Computed values

Compound; Space group; System; Method; Remark; Result
CsH5P2O6; C2/c; H vacancy, site 8f at 0.19 0.43 0.4; HSE06; By its imaginary polar vibration the perfect crystal would distort at 0 K, and these numbers are for the undistorted form; "transition level ε(+/-) measured from the VBM 1.97 eV; transition level ε(+/-) measured down from the CBM 6.24 eV"
yttrium molybdate (Y2Mo3O12); P-42_1m, no. 113; cobalt atom occupying a molybdenum lattice site, site 4e at 0.21 0.71 0.64; DD-RSH-CAM; -; "transition level ε(2-/3-) measured from the VBM 4.91 eV; transition level ε(2-/3-) measured down from the CBM 2.14 eV"
β-tin(II) tetraborate; -; oxygen vacancy, site 4b at 0.14 0.73 0.77; r²SCAN with HSE06 band edges; further charges may be stable; "transition level ε(2+/0) measured from the VBM 2.28 eV; transition level ε(2+/0) measured down from the CBM 2.51 eV"
Sr4Zr3TiO12 (strontium zirconium titanium oxide); P-1, no. 2; aluminum atom occupying a titanium lattice site; r²SCAN with HSE06 band edges; further charges may be stable; "transition level ε(0/-) measured from the VBM 0.98 eV; transition level ε(0/-) measured down from the CBM 3.26 eV"
In3AlSb4 (indium aluminum antimonide); I-42m, no. 121; carbon atom occupying an antimony lattice site; r²SCAN+rVV10 with HSE06 band edges; -; "transition level ε(0/-) measured from the VBM 0.02 eV; transition level ε(0/-) measured down from the CBM 0.81 eV"
Pr4Ga2O9; P21/c; Pr on Ga's site, site 4e at 0.15 0.19 0.62; HSE06; 4f levels left out; "transition level ε(0/2-) measured from the VBM 4.67 eV; transition level ε(0/2-) measured down from the CBM 0.48 eV"
WMoSe4 (tungsten molybdenum selenide); P-6m2, no. 187; tungsten vacancy; HSE06; further charges may be stable; "transition level ε(0/-) measured from the VBM 0.59 eV; transition level ε(0/-) measured down from the CBM 0.83 eV; transition level ε(-/2-) measured from the VBM 1.22 eV; transition level ε(-/2-) measured down from the CBM 0.20 eV"
Ba4Bi2O (barium bismuth oxide); I4mm, no. 107; oxygen self-interstitial; HSE06; further charges may be stable; "transition level ε(0/2-) measured from the VBM 0.17 eV; transition level ε(0/2-) measured down from the CBM 0.90 eV"